Calculated properties

Formula & Case & Theory & Remark & O 1s XPS binding energy shift (initial-state approximation) referenced to the mean of all O sites in the defect-free film [eV] \\
\hline
amorphous InGaZnO4 (cooled at 3 K/ps) & O atom (neighbours Ga at 1.90 Å (which has 4 O), Zn at 1.99 Å (4 O), Zn at 2.19 Å (5 O), In at 2.25 Å (6 O)), defect-free, quenched sample 2 & r²SCAN & not checked against measurements; a learned potential made the glass & 0.52 \\